First-principles data

* hydrogen-occupied oxygen vacancy (one H) in a-In-Si-Zn-O, metal atomic ratio In:Si:Zn = 3:1:2: r2SCAN (remark: a learned potential made the glass; not checked against measurements) standard deviation among sites of the energy per H to fill the vacancy from gaseous H2, empty vacancy at q = 0, filled vacancy at q = +1, Fermi level at the conduction band edge 0.59 eV, standard deviation among sites of the energy per H to fill the vacancy from gaseous H2, empty vacancy at q = +2, filled vacancy at q = +1, Fermi level at the conduction band edge 0.33 eV
* hydrogen-occupied oxygen vacancy (one H) in a-In-Hf-Zn-O, metal atomic ratio In:Hf:Zn = 3:1:2: HSE06 (relaxed in HSE06) (remark: a learned potential made the glass; not checked against measurements) standard deviation among sites of the energy per H to fill the vacancy from gaseous H2, empty vacancy at q = 0, filled vacancy at q = +1, Fermi level at the conduction band edge 0.54 eV, standard deviation among sites of the energy per H to fill the vacancy from gaseous H2, empty vacancy at q = +2, filled vacancy at q = +1, Fermi level at the conduction band edge 0.36 eV
* O vacancy holding one H in amorphous In-Sn oxide (In:Sn = 5:1): HSE06 (remark: a learned potential made the glass; not checked against measurements) standard deviation among sites of the energy per H to fill the vacancy from gaseous H2, empty vacancy at q = 0, filled vacancy at q = +1, Fermi level at the conduction band edge 0.88 eV, standard deviation among sites of the energy per H to fill the vacancy from gaseous H2, empty vacancy at q = +2, filled vacancy at q = +1, Fermi level at the conduction band edge 0.43 eV